| formula | space group | system | method | result |
|---|---|---|---|---|
| SrCu₂Te₂ | #139 | +2.4% [100] uniaxial strain, lateral dimensions fixed | rev-vdW-DF2 | E_strained − E_unstrained 4.330 meV/atom; applied uniaxial stress (σ > 0 for tension) 2.271 GPa |
| Y3CuSnS7 | P63 | +1% biaxial strain in the (0001) plane | DFT (r2SCAN) | E_strained − E_unstrained 1.280 meV/atom; mean in-plane stress σ∥ (positive = tensile) 0.958 GPa |
| Zn₃S₂Te | #119 | -1.5% [001] uniaxial strain, lateral dimensions fixed | PET-OMat-S (machine-learned potential) | E_strained − E_unstrained 1.249 meV/atom; applied uniaxial stress (σ > 0 for tension) -1.148 GPa |
| Pb4CdSTe4 | R-3m | +2% uniaxial strain along [1-100] | DFT (PBEsol) | E_strained − E_unstrained 1.752 meV/atom; applied uniaxial stress (σ > 0 for tension) 0.917 GPa |
| Ca₃LaFe₄C₄ | #107 | -1.5% biaxial (100) strain at constant perpendicular cell length | SevenNet-0 (machine-learned potential) | E_strained − E_unstrained 2.534 meV/atom; mean in-plane stress σ∥ (positive = tensile) -1.675 GPa |
| InGaSSe | #156 | (0001) plane strained biaxially by +0.75% | DFT (LDA) | E_strained − E_unstrained 0.732 meV/atom; mean in-plane stress σ∥ (positive = tensile) 0.684 GPa |
| Ge₂N₂O | #36 | +2% uniaxial strain parallel to [010] | DFT (LDA) | E_strained − E_unstrained 2.266 meV/atom; applied uniaxial stress (σ > 0 for tension) 2.989 GPa |
| B3 MgTe | - | (001) plane strained biaxially by +0.8% | DFT (PBEsol) | E_strained − E_unstrained 0.417 meV/atom; mean in-plane stress σ∥ (positive = tensile) 0.258 GPa |